formula	symmetry	case	functional	result	experimental value
Heusler Co$_{2}$MnGa	Fm$\bar{3}$m, cubic	under uniaxial strain of -1.6% in the [110] direction	MGGAC	DOS within ~0.2 eV of E$_{F}$ 0.660 states/eV per atom; mean magnitude of the group velocity on the Fermi surface 2.315 10⁵ m/s; spin polarisation of the electronic states near the Fermi level 13.24 %; highest spin magnetic moment among all atomic sites 3.105 Bohr magnetons	unstrained Co2MnGa (L21, Fm-3m): ordered moment 3 μB (for Mn)
Ga₂SSeTe	Cm	-	r2SCAN	directionally averaged hole effective mass (harmonic mean) 0.670 m_0; G$_{Hill}$ 20.18 GPa; polycrystalline Young's modulus (Hill) 49.76 GPa; Poisson's ratio from the Hill-averaged bulk and shear moduli 0.233; longitudinal acoustic velocity (polycrystalline average) 3.505 km/s	-
Sc6Ru4FeCo	P4/mmm	+3% uniaxial strain along [100], other dimensions held	HSE06	computed band gap 0.00 eV	-
Ba$_{2}$MgB$_{2}$O$_{6}$	R$\bar{3}$m, rhombohedral	-	r2SCAN+rVV10	computed smallest direct gap 5.559 eV	-